Simulation summary

Calculations on a two-dimensional structure of manganese bismuth telluride MnBi2Te4 with r²SCAN+rVV10 yield an electron affinity of 3.95 eV.